We ran RPA@r2SCAN on ScSnN2 (P4/mmm) and found that its formation energy per atom is -0.65 eV atom⁻¹.